Calculated properties

HSE06 with spin-orbit coupling predicts that Ga2B3N3Te2 (space group P3) has an overall share of the conduction edge's spins on one axis in HSE06 of 50 %, an excess of the least direct gap over the band gap with spin-orbit coupling in HSE06 of 0.01 eV and a valley splitting of the valence edge in HSE06 of 0.000 meV.

r2SCAN gives Tl<sub>2</sub>CdSnTe<sub>4</sub> (space group I-42m) an electronic permittivity of 11.73.

HSE06 predicts that PbClF (space group P-62m) (remark: without LO-TO splitting) has a top optical phonon of 257 cm⁻¹.

r2SCAN gives RbBa<sub>2</sub>Nb<sub>3</sub>O<sub>10</sub> (space group P4/mmm) an electronic permittivity of 4.31, a lowest optical vibration of 38 cm⁻¹ and a highest vibration at Γ, with the longitudinal shift of 952 cm⁻¹.

DD-r²SCANH with spin-orbit coupling gives strontium fluoroberyllate (space group P2<sub>1</sub>/c) an excess of the least direct gap over the band gap by DD-r2SCANH of 0.00 eV.

r²SCAN, from the optical spectrum gives LiNbO3-type LiReO<sub>3</sub> a plasma energy of the free electrons of 2.13 eV.

r2SCAN gives Al<sub>5</sub>C<sub>3</sub>N (space group P6<sub>3</sub>mc) a density of 3.02 g/cm³, an energy above competing phases of 54 meV/atom and a cohesive energy of 5.55 eV/atom. When Al5C3N (P63mc) is measured, the density is 3.039 g/cm³ (X-ray density, X-ray diffraction).

HSE06 predicts that NaNbO<sub>2</sub> (space group R3m) has a computed least direct gap of 2.51 eV, a density of 5.63 g/cm³ and an energy above competing phases of 25 meV/atom.

r2SCAN gives SrOsO3 (space group Pnma) an energy of formation of -1.94 eV per atom.

HSE06 with spin-orbit coupling where it matters predicts that Zn2GeSe4 (space group I-42m) has a mean electron mass of 0.38 electron masses.

Boltzmann equation in PET-MAD, on a structure that the potential relaxed and DFT didn't gives La<sub>2</sub>GeCl<sub>2</sub> (space group R-3m) (temperature: 300) a share of the lattice thermal conductivity that is tunnelling between modes at 300 K by the Boltzmann equation in a learned potential of 2 %, a share of the heat-carrying phonons' scattering that is by four-phonon collisions at 300 K by the Boltzmann equation in a learned potential of 8 % and a free path beyond which half of the heat is carried at 300 K by the Boltzmann equation in a learned potential of 27.3 nm.

PBEsol gives LaY4Co4 (space group P-3m1) (remark: the magnetic order is undecided) a largest atomic moment of 0.42 μB, a magnetisation of 0.06 T, a size of the spin polarisation at Fermi level of 44 % and a lead of parallel spins over the best other order of 0.0 meV per magnetic atom.

r2SCAN gives Sc<sub>4</sub>SnCN<sub>2</sub> (space group P3m1) a net moment of 0.00 μB per atom.

r2SCAN predicts that RuRhAs<sub>2</sub> (space group P2<sub>1</sub>/m) has an energy of formation of -0.45 eV per atom.

phonons alone in PBEsol, at 300 K predicts that Nb<sub>5</sub>Mo<sub>2</sub>Re (space group P4/mmm) has a mean free path of electrons at 300 K of 11.6 nm.

r²SCAN, static, by perturbation theory gives BaSnS2 (space group Cc) a powder-averaged static d of 7.48 pm/V and a largest static d for like polarisations of 15.36 pm/V.